Relaxed structures from a DFT study of these cases:
- an As vacancy with added 2 H near the interface of Al2O3 on As-terminated In0.5Ga0.5As(001)
- an As vacancy near the interface of Al2O3 on As-terminated In0.5Ga0.5As(001)

They can include metastable forms and reference structures, such as a clean host or a free molecule. Learned potentials proposed many of the starting structures, and made any amorphous part.

A periodic cell (Al58As55Ga24H6In24O81, charge +1), relaxed in r2SCAN:
248
Lattice="11.849 0 0 0 11.7451 0 -0.5169 -0.4714 31.2563" pbc="T T T"
As 0.875 0.741 0.231
As 7.929 2.139 0.165
As 4.144 4.76 0.196
As 8.089 7.805 0.248
As 10.64 4.916 0.445
H 5.257 5.783 0.363
As 0.673 6.578 0.567
As 3.426 9.374 0.629
As 9.581 9.762 0.631
In 11.786 2.799 1.569
In 5.749 8.777 1.586
Ga 2.612 11.494 1.621
In 5.711 2.97 1.688
Ga 8.509 0.061 1.757
Ga 2.632 5.763 1.93
Ga 8.975 6.002 1.885
In 11.655 8.684 1.937
As 4.072 1.347 3.021
As 10.057 1.448 3.125
As 7.361 4.463 3.126
As 4.17 7.241 3.221
As 7.23 10.23 3.218
As 1.404 4.16 3.306
As 1.374 10.19 3.351
As 10.095 7.346 3.546
Ga 8.662 2.885 4.612
In 11.555 -0.06 4.712
In 5.625 -0.032 4.663
Ga 2.818 2.771 4.704
In 5.693 5.758 4.732
Ga 2.783 8.685 4.725
In 11.697 5.691 4.791
Ga 8.614 8.809 4.808
As 7.288 1.412 6.109
As 1.383 1.368 6.172
As 4.131 4.251 6.201
As 9.998 4.287 6.19
As 1.418 7.229 6.204
As 7.25 7.284 6.204
As 4.103 10.207 6.183
As 10.001 10.24 6.241
Ga 8.645 5.808 7.64
Ga 2.725 -0.098 7.658
Ga 8.629 -0.032 7.651
In 5.725 2.814 7.685
In 11.639 2.851 7.666
Ga 2.754 5.748 7.653
In 11.631 8.712 7.654
In 5.684 8.753 7.705
As 10.019 1.385 9.12
As 7.29 4.341 9.125
As 4.084 7.229 9.123
As 10.007 7.262 9.13
As 1.373 10.19 9.129
As 4.098 1.359 9.151
As 1.368 4.34 9.155
As 7.29 10.244 9.155
In 11.629 -0.074 10.594
Ga 2.729 2.844 10.604
Ga 8.662 2.869 10.563
In 5.654 5.764 10.612
In 11.594 5.808 10.635
Ga 2.719 8.687 10.585
Ga 8.669 8.768 10.61
In 5.686 -0.083 10.676
As 7.254 7.269 12.032
As 1.356 1.403 12.076
As 7.287 1.474 12.082
As 4.068 4.306 12.125
As 10.034 4.253 12.075
As 1.299 7.33 12.104
As 4.102 10.101 12.078
As 10.059 10.23 12.104
Ga 8.625 5.766 13.407
Ga 2.732 -0.136 13.458
Ga 8.73 0.063 13.495
Ga 2.584 5.758 13.507
In -0.214 2.846 13.641
In 5.704 8.674 13.625
In 5.665 2.846 13.65
In -0.19 8.851 13.695
As 9.931 7.204 14.879
As 7.454 10.248 14.894
As 4.008 1.287 14.97
As 3.948 7.185 15.011
As 1.404 4.282 15.131
As 7.299 4.434 15.061
As 10.143 1.302 15.183
As 1.345 10.48 15.175
In 5.66 -0.23 16.268
Ga 8.768 2.948 16.379
In 11.523 5.793 16.369
Ga 8.819 8.793 16.405
Ga 2.748 8.869 16.399
Ga 2.233 2.236 16.612
In 5.569 5.793 16.552
In -0.153 0.094 17.208
As 6.57 8.026 17.547
As 4.311 3.599 17.602
As 0.704 7.899 17.588
As 7.329 1.406 17.727
As 4.725 9.668 17.966
As 10.608 9.359 18.062
H 8.26 0.307 18.17
As 10.026 4.487 18.179
H 1.052 7.477 19.002
Al 5.486 2.151 19.112
Al 3.103 3.932 19.56
Al -0.071 3.845 19.771
O 1.504 4.726 19.757
Al 8.628 5.636 19.842
O 6.865 5.857 19.788
O 9.498 11.401 19.819
O 4.702 0.63 19.855
O 0.24 2.076 19.875
Al 6.933 7.792 19.899
Al 10.661 0.906 19.997
O 6.927 9.54 20.235
O 8.753 7.385 20.375
Al 5.573 10.774 20.351
H 4.072 1.058 20.467
O 9.422 2.155 20.535
O 6.277 2.818 20.59
O 3.865 5.218 20.615
Al 8.272 10.581 20.631
Al 7.699 1.686 20.66
O 2.928 2.532 20.671
Al 1.53 1.48 20.894
Al 5.517 5.736 20.898
O 7.032 0.086 20.95
Al 2.171 5.919 21.025
O 1.716 -0.308 21.126
O 5.503 7.499 21.144
H 2.572 10.984 21.129
O 2.625 7.632 21.369
O 11.226 3.958 21.516
O 8.793 4.838 21.456
O 0.4 6.476 21.563
Al 9.818 8.16 21.579
O 11.334 0.454 21.822
O 11.457 8.959 21.761
O 4.58 10.178 21.844
Al 9.538 3.292 21.901
Al 4.168 8.348 21.958
O 9.033 9.723 21.97
Al 1.044 7.985 22.311
Al 0.412 10.561 22.272
O 7.854 2.351 22.437
Al 6.167 3.25 22.378
O 6.337 5.059 22.373
O 1.35 2.192 22.53
O 2.013 4.804 22.489
Al 2.802 3.23 22.634
Al 0.243 5.067 22.579
O 4.492 2.816 22.742
Al 8.03 5.729 22.79
O 9.182 7.124 22.978
O 1.748 9.558 23.003
Al -0.233 1.705 23.087
O 10.247 2.767 23.532
Al 9.559 10.376 23.487
Al 4.761 10.997 23.527
O 5.912 0.703 23.747
O 4.05 7.753 23.657
O 11.224 10.693 23.858
O 8.445 -0.109 23.987
Al 7.5 1.449 23.997
O 1.152 7.388 24.014
O 3.532 0.539 24.121
O 8.487 4.719 24.217
O 6.393 3.088 24.281
O -0.354 5.102 24.273
O 6.036 9.922 24.288
Al 4.666 1.947 24.367
O 7.003 6.692 24.423
Al 2.466 8.661 24.511
O 2.901 3.24 24.614
O 0.378 1.304 24.681
Al 8.683 7.493 24.69
O 8.829 9.248 24.656
Al 10.065 4.12 24.814
Al 5.226 7.048 24.768
O 3.705 9.978 24.783
Al 6.733 4.744 24.962
Al 7.545 10.411 24.971
O 4.963 5.318 25.127
Al -0.07 -0.257 25.326
Al 0.728 6.216 25.273
Al 1.578 2.337 25.478
Al 3.03 -0.3 25.673
O 7.907 1.579 25.792
Al 3.47 4.553 25.768
O 2.335 5.834 25.904
Al 5.209 9.756 25.943
O 1.364 10.708 25.883
O 9.563 6.875 25.993
O 4.902 2.104 26.177
O 5.212 8.002 26.26
O 2.203 8.405 26.269
O 10.473 0.202 26.428
O 2.488 1.211 26.445
O 9.848 3.405 26.402
O 0.782 3.497 26.418
Al 6.556 2.432 26.626
O 6.862 4.199 26.635
O 6.973 10.153 26.579
Al 9.473 1.664 26.654
O 4.413 11.077 26.836
O 0.233 6.782 26.869
O 11.111 9.291 27.202
Al 10.505 7.587 27.285
Al 1.118 9.538 27.309
O 3.41 3.852 27.441
Al 2.068 6.951 27.466
Al 3.505 2.054 27.619
Al 10.657 10.877 27.93
Al 5.146 7.599 28.024
Al 1.044 3.634 28.118
O 3.78 6.505 28.197
Al 7.688 9.981 28.207
O 6.884 2.038 28.291
Al 9.664 3.728 28.297
Al 6.743 4.894 28.261
O 8.488 8.446 28.28
O 0.493 11.126 28.349
O 9.358 1.956 28.399
O 6.566 6.626 28.398
O 9.024 11.151 28.531
O 1.759 8.451 28.625
Al 4.758 11.196 28.615
O 1.875 2.143 28.73
O 8.438 4.937 28.729
O 1.613 5.316 28.719
O 4.677 9.149 28.738
O 11.293 4.104 28.776
O 4.501 1.321 28.883
O 10.337 6.771 28.877
Al 3.588 4.894 28.968
O 6.558 11.146 28.978
Al 7.948 0.809 29.142
O 5.408 4.108 29.107
Al 8.436 6.873 29.118
O 2.99 11.044 29.177
Al 1.555 0.442 29.385
Al -0.146 5.731 29.459
Al 5.718 2.383 29.634
Al 3.037 9.28 29.575
H 9.513 9.505 30.462

A periodic cell (Al58As55Ga24H6In24O81, charge +1), relaxed in r2SCAN:
248
Lattice="11.849 0 0 0 11.7451 0 -0.5169 -0.4714 31.2563" pbc="T T T"
As 0.899 0.727 0.234
As 7.962 2.102 0.209
As 4.154 4.747 0.215
As 8.111 7.799 0.257
H 5.264 5.768 0.413
As 10.625 4.87 0.454
As 0.655 6.536 0.566
As 3.441 9.361 0.639
As 9.601 9.751 0.645
In 11.792 2.771 1.577
In 5.765 8.759 1.581
Ga 2.625 11.477 1.627
In 5.721 2.949 1.696
Ga 8.523 0.035 1.773
Ga 2.627 5.741 1.929
Ga 8.983 5.979 1.891
In 11.671 8.652 1.929
As 4.084 1.325 3.023
As 10.072 1.418 3.135
As 7.37 4.44 3.129
As 4.175 7.219 3.213
As 7.239 10.205 3.224
As 1.409 4.136 3.308
As 1.383 10.162 3.346
As 10.106 7.326 3.545
Ga 8.672 2.861 4.605
In 5.634 -0.056 4.659
Ga 2.828 2.748 4.697
In 5.696 5.734 4.72
Ga 2.793 8.661 4.714
In 11.568 11.651 4.705
In 11.701 5.667 4.785
Ga 8.623 8.784 4.802
As 7.299 1.387 6.101
As 1.396 1.336 6.156
As 4.142 4.226 6.191
As 10.005 4.26 6.182
As 1.428 7.204 6.192
As 7.258 7.255 6.19
As 4.111 10.18 6.173
As 10.011 10.211 6.233
Ga 8.641 -0.059 7.632
In 11.647 2.812 7.639
Ga 2.765 5.723 7.632
Ga 8.649 5.78 7.623
In 11.639 8.681 7.638
Ga 2.736 11.623 7.639
In 5.735 2.788 7.67
In 5.692 8.722 7.683
As 4.109 1.33 9.132
As 10.026 1.358 9.103
As 1.383 4.299 9.117
As 7.299 4.314 9.11
As 4.095 7.2 9.104
As 10.015 7.229 9.111
As 1.379 10.168 9.105
As 7.304 10.21 9.124
Ga 8.67 2.841 10.543
Ga 2.729 8.669 10.548
In 5.711 -0.113 10.636
In 11.634 -0.103 10.568
Ga 2.744 2.821 10.574
In 5.658 5.73 10.594
In 11.601 5.749 10.585
Ga 8.669 8.733 10.581
As 1.359 1.388 12.041
As 7.261 7.235 12.008
As 1.322 7.265 12.03
As 4.126 10.079 12.034
As 7.286 1.454 12.057
As 10.049 4.217 12.055
As 4.077 4.267 12.109
As 10.059 10.198 12.069
Ga 2.782 -0.12 13.383
Ga 8.712 0.023 13.448
Ga 8.629 5.723 13.378
Ga 2.592 5.727 13.476
In -0.181 2.835 13.627
In 5.694 8.632 13.59
In -0.205 8.731 13.583
In 5.655 2.802 13.65
As 7.419 10.239 14.841
As 9.921 7.157 14.857
As 3.969 1.282 14.984
As 7.314 4.393 15.034
As 3.976 7.12 14.989
As 1.427 10.307 14.967
As 10.092 1.318 15.13
As 1.396 4.298 15.125
In 5.642 -0.243 16.247
Ga 8.769 8.771 16.314
Ga 8.745 2.952 16.441
In 11.503 5.777 16.394
Ga 2.806 8.816 16.37
In 5.638 5.785 16.542
Ga 2.288 2.366 16.692
In -0.26 11.45 16.677
As 0.698 7.914 17.55
As 6.605 8.015 17.538
As 4.346 3.668 17.633
As 7.262 1.411 17.7
H 0.594 0.683 17.838
As 4.736 9.633 17.923
As 10.568 9.37 17.966
H 8.243 0.386 18.205
As 9.999 4.515 18.221
H 0.984 7.562 18.995
Al 5.458 2.168 19.13
Al 3.055 3.844 19.575
O 9.564 -0.239 19.682
O 4.736 0.605 19.836
Al -0.144 3.783 19.83
O 1.457 4.628 19.794
O 6.869 5.908 19.834
Al 8.629 5.694 19.937
Al 6.934 7.828 19.915
O 0.039 1.978 19.973
O 6.964 9.595 20.173
H 3.948 0.903 20.325
Al 10.446 1.011 20.406
O 8.779 7.463 20.39
Al 5.604 10.795 20.412
O 9.244 2.335 20.524
Al 8.334 10.646 20.494
O 6.178 2.87 20.627
O 3.848 5.138 20.622
O 2.829 2.426 20.671
Al 7.589 1.787 20.757
O 7.085 0.125 20.925
Al 1.419 1.389 20.917
Al 5.476 5.773 20.904
Al 2.165 5.817 21.058
O 5.463 7.548 21.106
O 1.178 -0.27 21.193
O 2.65 7.519 21.38
O 11.152 3.939 21.568
O 8.745 4.937 21.565
O 0.421 6.392 21.591
Al 9.834 8.234 21.646
O -0.316 8.867 21.859
O 9.144 9.872 21.851
O 4.66 10.182 21.875
Al 9.438 3.368 21.999
Al 4.125 8.382 21.972
O 10.54 0.672 22.197
Al 6.072 3.331 22.426
O 6.266 5.127 22.409
Al 1.105 7.853 22.358
Al 0.634 10.361 22.365
O 1.203 2.155 22.549
O 7.775 2.45 22.49
O 1.983 4.715 22.527
Al 0.215 5.016 22.635
Al 2.721 3.125 22.652
O 4.428 2.801 22.758
Al 7.953 5.853 22.896
O 9.22 7.174 22.978
O 1.963 9.401 22.996
Al -0.379 1.787 23.231
Al 9.735 10.834 23.211
Al 4.796 11.014 23.54
O 10.158 2.926 23.66
O 4.103 7.748 23.676
O 5.902 0.749 23.769
O 11.413 10.735 23.816
O 8.477 0.056 23.972
Al 7.464 1.537 24.048
O 1.219 7.34 24.07
O 3.528 0.537 24.155
O 6.316 3.131 24.317
O 8.406 4.795 24.313
O -0.363 5.139 24.336
O 7.062 6.877 24.341
O 6.134 9.979 24.272
Al 4.637 1.962 24.407
Al 2.586 8.597 24.549
O 9.032 9.432 24.471
Al 8.786 7.702 24.638
O 2.923 3.225 24.677
O 0.334 1.385 24.786
Al 5.322 7.115 24.773
O 3.793 9.978 24.817
Al 10.007 4.25 24.908
Al 7.696 10.461 24.877
Al 6.718 4.723 25.046
O 5.016 5.392 25.186
Al -0.016 -0.243 25.343
Al 0.748 6.207 25.333
Al 1.594 2.348 25.565
Al 3.089 -0.31 25.711
O 7.918 1.657 25.833
Al 3.512 4.575 25.801
O 9.602 6.992 25.95
Al 5.35 9.812 25.929
O 1.417 10.714 25.899
O 2.362 5.835 25.959
O 4.925 2.09 26.228
O 5.306 8.058 26.279
O 2.266 8.408 26.304
O 10.491 0.219 26.43
O 2.519 1.201 26.501
O 0.826 3.532 26.493
O 9.858 3.477 26.478
O 7.133 10.194 26.514
Al 9.51 1.712 26.666
Al 6.563 2.424 26.716
O 6.849 4.193 26.71
O 0.256 6.801 26.923
O 4.506 11.089 26.853
O 11.161 9.325 27.224
Al 10.512 7.641 27.3
Al 1.163 9.548 27.321
O 3.479 3.867 27.475
Al 2.113 6.964 27.499
Al 3.55 2.063 27.655
Al 10.711 10.917 27.937
Al 5.192 7.63 28.034
Al 1.084 3.652 28.187
O 3.833 6.526 28.221
Al 7.774 10.003 28.165
Al 6.771 4.909 28.324
O 8.55 8.452 28.26
O 9.404 1.962 28.425
O 6.928 2.051 28.37
Al 9.7 3.741 28.365
O 6.605 6.646 28.424
O 0.545 11.162 28.353
Al 4.813 11.191 28.632
O 9.093 11.157 28.577
O 1.792 8.467 28.651
O 1.928 2.166 28.78
O 11.334 4.131 28.834
O 8.469 4.956 28.77
O 1.664 5.343 28.751
O 4.719 9.164 28.777
O 4.546 1.323 28.922
O 10.359 6.792 28.884
O 6.622 11.139 28.95
Al 3.639 4.913 28.994
Al 8.467 6.891 29.128
Al 8.002 0.803 29.173
O 5.448 4.12 29.18
O 3.037 11.054 29.191
Al 1.605 0.455 29.402
Al -0.096 5.783 29.437
Al 3.075 9.292 29.593
Al 5.747 2.385 29.696
H 9.518 9.505 30.475

A periodic cell (Al58As55Ga24H6In24O81, charge +5), relaxed in r2SCAN:
248
Lattice="11.849 0 0 0 11.7451 0 -0.5169 -0.4714 31.2563" pbc="T T T"
As 7.986 2.116 0.225
As 4.167 4.764 0.243
As 0.846 0.712 0.264
As 8.109 7.839 0.263
H 5.286 5.789 0.361
As 10.726 4.989 0.474
As 0.768 6.648 0.599
As 9.621 9.786 0.625
As 3.435 9.377 0.668
In -0.017 2.826 1.547
In 5.786 8.815 1.563
Ga 2.636 11.514 1.617
In 5.756 2.982 1.707
Ga 8.553 0.08 1.766
Ga 9.018 6.05 1.88
In 11.702 8.736 1.931
Ga 2.684 5.798 1.965
As 4.107 1.367 3.008
As 10.111 1.48 3.111
As 7.422 4.49 3.105
As 4.232 7.281 3.218
As 7.271 10.251 3.208
As 1.446 4.177 3.297
As 1.423 10.221 3.358
As 10.146 7.389 3.535
In 5.675 0.002 4.624
Ga 8.722 2.918 4.57
In 11.608 -0.016 4.673
Ga 2.875 2.802 4.67
In 11.746 5.724 4.746
In 5.763 5.794 4.69
Ga 2.842 8.72 4.694
Ga 8.664 8.851 4.772
As 1.444 1.396 6.136
As 7.346 1.446 6.067
As 4.194 4.294 6.158
As 10.051 4.325 6.154
As 1.476 7.26 6.161
As 7.314 7.315 6.168
As 4.161 10.245 6.154
As 10.058 10.284 6.202
Ga 2.786 -0.056 7.591
Ga 8.69 0.014 7.58
In 5.801 2.868 7.607
In 11.704 2.886 7.582
Ga 2.827 5.793 7.575
Ga 8.71 5.85 7.573
In 5.752 8.793 7.632
In 11.692 8.751 7.568
As 4.168 1.415 9.073
As 10.079 1.438 9.06
As 1.441 4.377 9.069
As 7.36 4.387 9.074
As 4.157 7.272 9.065
As 10.072 7.311 9.066
As 1.433 10.225 9.065
As 7.372 10.274 9.088
In 5.763 -0.034 10.533
In 11.671 -0.049 10.483
Ga 2.822 2.917 10.479
Ga 8.747 2.933 10.475
In 5.744 5.829 10.528
In 11.655 5.826 10.497
Ga 2.796 8.744 10.475
Ga 8.733 8.799 10.521
As 1.422 1.47 11.934
As 7.366 1.506 11.973
As 10.104 4.328 12.015
As 1.38 7.332 11.971
As 7.344 7.315 11.988
As 4.2 10.16 11.968
As 10.123 10.262 12.041
As 4.154 4.355 12.051
Ga 2.814 -0.038 13.222
Ga 8.752 0.071 13.372
Ga 8.705 5.819 13.358
Ga 2.725 5.867 13.37
In -0.117 2.892 13.473
In 5.832 2.948 13.507
In 5.787 8.749 13.513
In -0.135 8.784 13.517
As 4.181 1.27 14.804
As 7.468 10.341 14.847
As 10.016 7.232 14.879
As 4.048 7.261 14.914
As 1.574 10.383 14.898
As 10.105 1.499 15.021
As 1.374 4.455 15.01
As 7.383 4.499 15.024
Ga 3.12 3.075 15.939
In 11.404 11.335 16.21
Ga 8.811 8.853 16.288
In 5.765 -0.14 16.353
Ga 8.717 3.006 16.443
In 5.629 5.876 16.446
Ga 2.89 8.884 16.35
In 11.532 5.879 16.506
As 0.804 8.037 17.562
As 6.666 8.054 17.556
H 8.534 0.353 17.708
As 4.648 3.674 17.692
As 7.435 1.395 17.785
As 4.799 9.669 17.943
As 10.711 9.538 17.963
As 9.999 4.498 18.223
H 1.111 7.785 19.024
H 4.132 0.212 19.243
Al 2.983 4.06 19.276
O 0.079 1.914 19.789
Al -0.193 3.751 19.835
O 1.381 4.656 19.764
O 6.855 5.837 19.808
Al 8.617 5.603 19.939
Al 6.935 7.742 19.934
O 9.56 11.368 19.851
O 2.848 2.364 20.039
O 4.548 0.361 20.106
Al 7.542 1.624 20.222
O 6.98 9.476 20.313
Al 10.495 0.935 20.365
O 8.783 7.368 20.385
O 3.773 5.141 20.544
Al 5.627 10.642 20.52
Al 4.529 2.103 20.558
O 9.229 2.145 20.652
O 6.181 2.697 20.693
Al 8.304 10.574 20.683
Al 1.498 1.431 20.751
O 7.031 0.067 20.936
Al 5.446 5.691 20.864
Al 2.094 5.838 21.067
O 5.43 7.454 21.104
H 2.436 10.934 21.054
O 1.584 11.393 21.06
O 2.574 7.543 21.395
O 11.185 3.796 21.602
O 8.75 4.82 21.552
O 0.324 6.415 21.577
Al 9.773 8.103 21.677
O 11.419 8.914 21.78
O 11.272 0.511 21.949
O 4.61 10.065 21.945
Al 4.116 8.27 22.006
O 9.033 9.704 22.03
Al 9.343 3.223 22.083
O 4.299 2.705 22.281
O 6.234 5.021 22.344
Al 1.004 7.937 22.333
Al 0.376 10.516 22.331
O 1.445 2.184 22.365
Al 6.145 3.213 22.475
O 1.931 4.78 22.563
Al 0.127 5.041 22.63
O 7.791 2.433 22.701
Al 2.737 3.275 22.893
Al 7.901 5.698 22.876
O 9.11 7.066 23.028
O 1.74 9.525 22.988
Al -0.182 1.843 23.086
O 10.236 2.772 23.647
Al 9.553 10.297 23.58
Al 4.725 10.934 23.61
O 5.863 0.707 23.739
O 3.995 7.705 23.695
O 11.218 10.643 23.89
Al 7.502 1.304 24.034
O 1.084 7.378 24.035
O 8.42 -0.212 24.08
O 3.521 0.506 24.208
O 5.949 3.172 24.275
O 8.339 4.648 24.288
O 11.403 5.113 24.315
O 6.933 6.662 24.421
O 6.018 9.915 24.378
O 0.488 1.293 24.612
Al 4.662 1.851 24.583
Al 2.416 8.635 24.554
O 2.996 3.171 24.677
O 8.824 9.155 24.724
Al 5.174 7.054 24.829
Al 8.639 7.407 24.759
O 3.677 9.933 24.838
Al 9.966 4.157 24.912
Al 6.59 4.695 25.055
Al 7.544 10.3 25.075
Al -0.061 -0.238 25.319
O 4.887 5.361 25.253
Al 0.637 6.239 25.326
Al 1.596 2.269 25.585
Al 3.01 -0.367 25.767
O 7.847 1.612 25.792
Al 3.431 4.576 25.902
O 2.232 5.784 25.932
O 1.336 10.676 25.896
O 9.535 6.751 26.03
Al 5.194 9.722 26.039
O 4.913 1.972 26.338
O 5.187 7.977 26.319
O 2.149 8.358 26.297
O 10.474 0.226 26.408
O 2.499 1.157 26.531
O 0.778 3.444 26.456
O 9.799 3.405 26.474
Al 9.442 1.662 26.677
O 6.79 4.13 26.7
O 6.959 10.076 26.667
Al 6.54 2.364 26.779
O 0.162 6.782 26.924
O 4.397 11.031 26.91
O 11.059 9.271 27.207
Al 1.06 9.49 27.336
Al 10.4 7.572 27.362
O 3.389 3.791 27.504
Al 1.99 6.907 27.53
Al 3.484 1.991 27.758
Al 10.642 10.868 27.921
Al 5.101 7.549 28.082
Al 1.013 3.589 28.173
O 3.735 6.446 28.207
O 8.544 8.355 28.244
Al 6.701 4.857 28.331
Al 7.703 9.895 28.28
O 9.343 1.898 28.425
O 6.886 1.965 28.408
Al 9.631 3.677 28.372
O 6.534 6.591 28.449
O 0.47 11.097 28.354
O 9.016 11.098 28.539
O 1.714 8.416 28.657
Al 4.751 11.132 28.707
O 1.857 2.1 28.788
O 11.268 4.038 28.822
O 8.395 4.88 28.794
O 1.577 5.268 28.759
O 4.638 9.101 28.787
O 10.304 6.702 28.938
O 4.498 1.257 29.006
Al 3.545 4.858 29.036
O 6.563 11.056 29.058
Al 7.954 0.73 29.221
O 5.382 4.042 29.159
Al 8.428 6.81 29.177
O 2.956 11.003 29.207
Al 1.521 0.389 29.429
Al -0.204 5.66 29.546
Al 2.987 9.242 29.608
Al 5.711 2.336 29.745
H 9.557 9.514 30.455

A periodic cell (Al58As55Ga24H6In24O81, charge +5), relaxed in r2SCAN:
248
Lattice="11.849 0 0 0 11.7451 0 -0.5169 -0.4714 31.2563" pbc="T T T"
As 7.996 2.119 0.233
As 4.166 4.758 0.246
As 0.834 0.705 0.259
As 8.103 7.835 0.265
H 5.286 5.78 0.379
As 10.702 4.967 0.471
As 0.746 6.625 0.602
As 9.614 9.781 0.627
As 3.422 9.367 0.666
In 11.816 2.814 1.549
In 5.773 8.807 1.563
Ga 2.622 11.504 1.615
In 5.749 2.967 1.71
Ga 8.547 0.072 1.769
Ga 9.006 6.036 1.881
In 11.692 8.722 1.929
Ga 2.671 5.785 1.963
As 4.094 1.354 3.004
As 10.101 1.468 3.115
As 7.409 4.479 3.106
As 4.218 7.269 3.214
As 7.26 10.242 3.205
As 1.433 4.164 3.295
As 1.409 10.209 3.355
As 10.133 7.377 3.533
In 5.661 -0.011 4.622
Ga 8.709 2.906 4.57
In 11.595 -0.032 4.673
Ga 2.862 2.788 4.666
In 11.734 5.711 4.743
In 5.747 5.781 4.687
Ga 2.829 8.707 4.69
Ga 8.65 8.839 4.768
As 1.432 1.382 6.131
As 7.333 1.433 6.062
As 4.147 10.23 6.149
As 4.18 4.28 6.152
As 10.039 4.313 6.15
As 1.463 7.247 6.156
As 7.3 7.303 6.162
As 10.043 10.269 6.199
Ga 2.772 -0.071 7.585
Ga 8.675 -0.001 7.574
In 5.786 2.854 7.601
In 11.69 2.87 7.576
Ga 2.813 5.78 7.569
Ga 8.695 5.837 7.566
In 11.678 8.736 7.563
In 5.738 8.778 7.626
As 4.155 1.398 9.063
As 10.065 1.422 9.052
As 1.428 4.361 9.06
As 7.344 4.375 9.064
As 4.143 7.258 9.058
As 10.057 7.296 9.058
As 1.417 10.212 9.057
As 7.358 10.258 9.081
In 5.748 -0.051 10.524
In 11.655 -0.065 10.477
Ga 2.808 2.898 10.468
Ga 8.729 2.917 10.462
In 5.731 5.816 10.521
In 11.641 5.81 10.484
Ga 2.782 8.732 10.465
Ga 8.719 8.783 10.515
As 1.407 1.455 11.924
As 7.354 1.488 11.961
As 4.144 4.332 12.036
As 10.087 4.312 11.998
As 1.364 7.318 11.954
As 7.329 7.301 11.982
As 4.185 10.146 11.957
As 10.106 10.245 12.034
Ga 2.798 -0.054 13.213
Ga 8.695 5.803 13.344
Ga 2.716 5.851 13.341
Ga 8.732 0.05 13.368
In -0.142 2.872 13.456
In 5.819 2.922 13.496
In 5.776 8.743 13.506
In -0.149 8.766 13.505
As 4.168 1.25 14.799
As 4.031 7.24 14.882
As 9.995 7.221 14.866
As 7.439 10.342 14.851
As 1.564 10.357 14.881
As 10.095 1.477 15.016
As 1.339 4.456 14.977
As 7.386 4.465 15.011
Ga 3.079 3.07 15.877
In 11.399 11.308 16.195
Ga 8.78 8.836 16.273
Ga 2.92 8.886 16.332
In 5.72 -0.17 16.387
Ga 8.715 2.979 16.448
In 5.65 5.886 16.392
In 11.52 5.887 16.496
As 0.811 8.034 17.541
As 6.638 8.047 17.545
As 4.635 3.646 17.624
H 8.518 0.333 17.718
As 7.422 1.378 17.795
As 10.698 9.513 17.943
As 4.758 9.643 17.936
As 10.017 4.508 18.242
H 2.96 1.77 19.048
H 1.1 7.764 19.006
Al 3.057 4.223 19.2
O 0.092 1.934 19.705
Al -0.152 3.76 19.834
O 1.44 4.644 19.787
O 6.877 5.851 19.802
O 2.819 2.217 19.908
Al 8.635 5.634 19.941
Al 6.925 7.786 19.928
O 9.599 11.364 19.863
Al 7.533 1.641 20.229
O 4.484 0.288 20.321
Al 10.49 0.981 20.299
O 6.942 9.533 20.286
O 8.779 7.4 20.387
O 3.802 5.177 20.538
Al 5.599 10.735 20.608
Al 4.566 1.932 20.659
O 9.23 2.169 20.651
O 6.166 2.702 20.693
Al 8.305 10.587 20.664
Al 1.343 1.308 20.825
Al 5.485 5.704 20.863
H 2.512 10.947 20.915
O 7.096 0.099 20.991
O 1.613 11.3 21.025
Al 2.115 5.846 21.093
O 5.453 7.457 21.117
O 2.59 7.541 21.422
O 11.255 3.743 21.642
O 8.796 4.847 21.561
O 0.333 6.406 21.569
Al 9.779 8.12 21.676
O 11.442 0.636 21.831
O 11.436 8.907 21.789
Al 4.143 8.261 22.034
O 9.037 9.716 22.017
O 4.65 10.009 22.021
Al 9.329 3.231 22.092
O 4.281 2.763 22.25
O 1.526 2.22 22.326
O 6.26 5.037 22.344
Al 0.435 10.486 22.312
Al 1.015 7.922 22.351
Al 6.137 3.235 22.467
O 1.951 4.812 22.596
Al 0.144 5.059 22.65
O 7.783 2.46 22.705
Al 2.764 3.316 22.925
Al 7.918 5.718 22.882
Al -0.147 1.965 23.038
O 9.127 7.084 23.033
O 1.748 9.501 23.024
Al 9.555 10.319 23.561
Al 4.728 10.934 23.621
O 5.864 0.725 23.742
O 10.219 2.779 23.652
O 3.999 7.692 23.723
O 11.219 10.745 23.805
Al 7.504 1.315 24.027
O 1.087 7.352 24.044
O 8.428 -0.195 24.079
O 3.528 0.515 24.222
O 5.929 3.192 24.267
O 8.339 4.662 24.293
O 11.41 5.105 24.328
O 6.948 6.687 24.425
O 6.033 9.94 24.407
O 0.509 1.363 24.566
Al 4.673 1.851 24.607
Al 2.437 8.623 24.563
O 3.014 3.192 24.698
O 8.852 9.181 24.723
Al 8.653 7.431 24.762
Al 9.96 4.165 24.918
Al 5.195 7.071 24.851
O 3.685 9.937 24.858
Al 6.595 4.7 25.059
Al 7.564 10.318 25.089
Al -0.048 -0.176 25.265
O 4.904 5.379 25.277
Al 0.641 6.232 25.35
Al 1.61 2.294 25.593
Al 3.011 -0.36 25.774
O 7.851 1.627 25.788
Al 3.449 4.596 25.927
O 1.32 10.705 25.87
O 2.244 5.8 25.951
O 9.548 6.768 26.029
Al 5.209 9.741 26.056
O 5.199 7.996 26.338
O 2.142 8.376 26.299
O 10.492 0.252 26.379
O 4.925 1.982 26.355
O 2.503 1.17 26.537
O 9.806 3.42 26.48
O 0.79 3.464 26.469
Al 9.449 1.678 26.673
O 6.801 4.135 26.703
O 6.98 10.088 26.681
Al 6.553 2.372 26.792
O 0.167 6.788 26.942
O 4.403 11.047 26.924
O 11.061 9.283 27.202
Al 1.057 9.511 27.326
Al 10.401 7.588 27.372
O 3.399 3.8 27.52
Al 1.996 6.926 27.542
Al 3.492 1.997 27.771
Al 10.656 10.891 27.896
Al 5.111 7.564 28.099
Al 1.027 3.601 28.186
O 3.744 6.462 28.219
O 8.559 8.361 28.248
Al 6.711 4.868 28.333
Al 7.722 9.904 28.29
O 0.482 11.114 28.341
O 9.358 1.906 28.424
O 6.901 1.975 28.419
Al 9.642 3.686 28.384
O 6.543 6.602 28.453
O 9.033 11.113 28.525
O 1.716 8.439 28.655
Al 4.763 11.143 28.721
O 1.866 2.109 28.799
O 11.28 4.05 28.83
O 8.405 4.89 28.794
O 1.588 5.283 28.768
O 4.645 9.117 28.801
O 10.311 6.712 28.946
O 4.512 1.268 29.017
Al 3.558 4.871 29.049
O 6.58 11.064 29.068
Al 7.97 0.738 29.226
O 5.396 4.055 29.167
Al 8.438 6.817 29.186
O 2.964 11.019 29.219
Al 1.523 0.397 29.435
Al -0.187 5.677 29.54
Al 2.988 9.258 29.613
Al 5.724 2.349 29.755
H 9.55 9.513 30.457
